DFT results

Calculations on an O atom (neighbours Zn at 1.89 Å (which has 4 O), Zn at 2.02 Å (4 O), In at 2.15 Å (5 O), In at 2.17 Å (6 O); 2.45 Å from the defect) at interstitial H (charge 0; as H on metal; nearest metals Zn at 1.7 Å, Zn at 2.3 Å, Zn at 2.9 Å, Ga at 3.1 Å and In at 3.4 Å) in low-density a-InGaZnO4 (ρ = 5.24 g/cm³) with r2SCAN (remark: a learned potential made the glass; this form is never the stable one in HSE06) yield a s contribution to the local spin moment in the PAW sphere of 0.006 electrons and a spin-up minus spin-down p occupancy of the atom's PAW sphere of 0.069 electrons.